FeCoAs4 (P2/m), substitutional lead on the arsenic site (PbAs) (next to 1 As, 2 Co and 1 Fe), 1 in every 16 substituted | HSE06 | spin polarisation near the Fermi level 2.54 % | total magnetic moment per cell 4.933 μB | max. atomic spin moment ms 1.170 μB
NbSe2 (P-6m2), substitutional titanium on the niobium site (TiNb) (site 3 of 3), 1 in every 12 substituted | rVV10 | spin polarisation near the Fermi level 0.59 %
EuCuGa3 (I4mm), (100) surface plane, 6.3 Å thick film | r²SCAN (remark: not the ground state) | spin polarisation near the Fermi level 34.91 % | max. atomic spin moment ms 6.895 μB
Fe4Al3Si (P4/mmm), (110) surface plane, 4.0 Å thick film | PBEsol (remark: doubtful) | spin polarisation near the Fermi level -43.09 %
MnNi2Zn (Fm-3m), (110) surface, 4.0 Å film | r²SCAN (remark: doubtful) | spin polarisation near the Fermi level -15.52 %
PtAu3 (P-6m2), Co substituting for Pt, 1 in 9 | PBEsol | spin polarisation near the Fermi level -14.50 % | total magnetic moment per cell 1.565 μB | max. atomic spin moment ms 1.886 μB
ScHfRuCo (F-43m), substitutional nickel on the cobalt site (NiCo), 1 in every 8 substituted | r²SCAN | spin polarisation near the Fermi level 26.62 % | max. atomic spin moment ms 1.210 μB
Ni3In (Pm-3m) | PBEsol (remark: doubtful: the average over energy may be far from the value at the Fermi level itself, and can even change the other way) | spin polarisation near the Fermi level -27.87 %
Rb3NiO2 (P42/mnm) | PBEsol (remark: doubtful) | spin polarisation near the Fermi level -98.22 %
VRu, slab model of the (110) surface, about 13 Å thick, with copper in place of the outermost ruthenium | PBEsol | spin polarisation near the Fermi level -2.70 % | max. atomic spin moment ms 1.183 μB
Ti2Co3Ni (R-3m), Sc substituting for Ti, 1 in 8 | PBEsol | spin polarisation near the Fermi level -15.89 % | total magnetic moment per cell 5.787 μB | max. atomic spin moment ms 0.584 μB
GdCu2Si2 (I4/mmm), (100) surface, 4.0 Å film | r²SCAN | spin polarisation near the Fermi level 26.52 % | max. atomic spin moment ms 6.834 μB
FeCu8 (I4/mmm), (001) surface plane, 5.3 Å thick film | PBEsol (remark: not the ground state; doubtful) | spin polarisation near the Fermi level -39.01 %
Fe2PtPdNi2 (P4/mmm), (110) surface, 11.1 Å film | HISS (remark: doubtful) | spin polarisation near the Fermi level 14.68 %
paramontroseite VO2, substitutional zirconium on the vanadium site (Zr_V), 1 in every 8 substituted | r²SCAN | spin polarisation near the Fermi level 99.27 % | total magnetic moment per cell 7 μB
Ni3Fe (P6_3/mmc), (0001) surface plane, 6.0 Å thick film | r²SCAN (remark: doubtful) | spin polarisation near the Fermi level -70.24 %
Fe2AgAl3 (P4/mmm), (110) surface plane, 8.1 Å thick film | PBEsol (remark: doubtful) | spin polarisation near the Fermi level -52.19 %
1T-SiTe2, substitutional manganese on the silicon site (MnSi), 1 in every 9 substituted | r²SCAN+rVV10 | spin polarisation near the Fermi level 1.72 % | max. atomic spin moment ms 3.401 μB
double perovskite Ba2NiOsO6, substitutional sulfur on the oxygen site (SO), 1 in every 24 substituted | HSE06 | spin polarisation near the Fermi level 99.52 % | total magnetic moment per cell 16 μB | max. atomic spin moment ms 1.783 μB
CoCu8 (I4/mmm), (001) surface plane, 3.6 Å thick film | HSE06 | spin polarisation near the Fermi level -4.65 % | max. atomic spin moment ms 2.026 μB
Mn2Zn5 (C2/c), (110) surface plane, 8.6 Å thick film | r²SCAN (remark: not the ground state; doubtful) | spin polarisation near the Fermi level -28.66 %
C15 NbCo2 (Fd-3m), Lu substituting for Nb, 1 in 8 | HSE06 | spin polarisation near the Fermi level 3.44 % | max. atomic spin moment ms 1.918 μB
Ba2EuCu6Al3 (C2/m) | r²SCAN | spin polarisation near the Fermi level 41.06 % | highest zone-center phonon frequency of the computed cell 320.6 cm-1 | max. atomic spin moment ms 6.903 μB | mixing energy relative to BaCu2Al and EuCu2Al in the R-3m structure 15.44 meV/atom
VSnS4 (Pmn21), sheet, 2 layers | BEEF-vdW | spin polarisation near the Fermi level 84.84 % | max. atomic spin moment ms 1.046 μB